HfSe₂ [P3̄m1], substitutional As on the Hf site by a hydrogen-like model (on r2SCAN+rVV10's band mass) (remark: a hydrogen-like estimate) -> defect's acceptor level by HSE06, above the valence-band top 0.01 eV, defect's deepest level by HSE06, from the nearer band edge 0.01 eV
γ-TeO₂ [P2₁2₁2₁], substitutional F on the O site by the study of a defect in HSE06 (on r2SCAN's structures) -> defect's acceptor level by HSE06, above the valence-band top 2.86 eV, defect's deepest level by HSE06, from the nearer band edge 1.38 eV, dopant donor level below the conduction-band bottom, by HSE06 1.38 eV
Bi3Te2S [P-3m1], Bi on Te's site by a hydrogen-like model (on r2SCAN+rVV10's band mass) (remark: a hydrogen-like estimate) -> defect's acceptor level by HSE06, above the valence-band top 0.00 eV, defect's deepest level by HSE06, from the nearer band edge 0.00 eV
ZrSr₄N₄ [P1̄], H at an interstitial site by the study of a defect in HSE06 (on r2SCAN+rVV10's structures) -> defect's acceptor level by HSE06, above the valence-band top 1.44 eV, defect's deepest level by HSE06, from the nearer band edge 0.35 eV, interstitial hydrogen's donor level below the conduction-band bottom, by HSE06 0.35 eV
N₂S₄O₂ [P1̄], substitutional F on the O site by the study of a defect in HSE06 (with r2SCAN+rVV10's lattice and size correction) -> defect's acceptor level by HSE06, above the valence-band top 2.58 eV, defect's deepest level by HSE06, from the nearer band edge 1.00 eV, dopant donor level below the conduction-band bottom, by HSE06 1.98 eV
stannite SnHgCu₂Se₄, substitutional Li on the Hg site by a hydrogen-like model (on r2SCAN's band mass) (remark: a hydrogen-like estimate) -> defect's acceptor level by HSE06, above the valence-band top 0.12 eV
XeTe₂O₂F₁₀ [P2₁/c], substitutional Nb on the Te site by the study of a defect in HSE06 (with r2SCAN+rVV10's lattice and size correction) -> defect's acceptor level by HSE06, above the valence-band top 2.06 eV, defect's deepest level by HSE06, from the nearer band edge 2.06 eV
α-SnS [Pnma], Na on Sn's site by a hydrogen-like model (on r2SCAN+rVV10's band mass) (remark: a hydrogen-like estimate) -> defect's acceptor level by HSE06, above the valence-band top 0.01 eV, defect's deepest level by HSE06, from the nearer band edge 0.01 eV